Q: What does PBEsol on r2SCAN geometries give for interstitial N (1.7 Å into the monoclinic HfO2(010) from the electrode's outer plane; nearest its centre are N at 0.0 Å, Ti at 1.9 Å and Ti at 1.9 Å) in a stack of TiN(001)/m-HfO₂(010)/TiN(001) stack with 3.7 extra O atoms per nm² (remark: atoms' shifts narrowly missed their lab check; one small model of the interface; includes a wider rearrangement of the stack)?
A: The initial-state O 1s binding-energy shift caused by the defect (one atom 3.0 Å from the defect's centre) is 0.01 eV, the initial-state O 1s binding-energy shift caused by the defect (one atom 3.2 Å from the defect's centre) is -0.01 eV, the initial-state O 1s binding-energy shift caused by the defect (one atom 3.3 Å from the defect's centre, the 3rd highest in value of 3 sorts there) is -0.09 eV, the initial-state O 1s binding-energy shift caused by the defect (one atom 3.3 Å from the defect's centre, the 2nd highest in value of 3 sorts there) is 0.03 eV, the initial-state O 1s binding-energy shift caused by the defect (one atom 3.3 Å from the defect's centre, the highest in value of 3 sorts there) is 0.17 eV and the initial-state O 1s binding-energy shift caused by the defect (one atom 3.5 Å from the defect's centre) is -0.02 eV.

Q: What does PBEsol on HSE06 geometries give for interstitial H (charge -1; 0.6 Å into the amorphous SiO2 from the interface; nearest its centre are H at 0.0 Å, O at 1.0 Å and C at 1.9 Å) in a stack of SiO₂-covered 4H-SiC(11̄00) (remark: atoms' shifts narrowly missed their lab check; one small model of the interface; the H stays a proton, with its electrons on the stack's own atoms)?
A: The initial-state O 1s binding-energy shift caused by the defect (one atom 1.0 Å from the defect's centre) is -1.76 eV, the initial-state C 1s binding-energy shift caused by the defect (one atom 1.9 Å from the defect's centre) is -3.03 eV, the initial-state Si 2p binding-energy shift caused by the defect (one atom 2.1 Å from the defect's centre) is -0.87 eV, the initial-state O 1s binding-energy shift caused by the defect (one atom 2.3 Å from the defect's centre) is -0.54 eV, the initial-state O 1s binding-energy shift caused by the defect (one atom 2.7 Å from the defect's centre) is -0.30 eV and the initial-state Si 2p binding-energy shift caused by the defect (one atom 2.8 Å from the defect's centre) is -0.65 eV.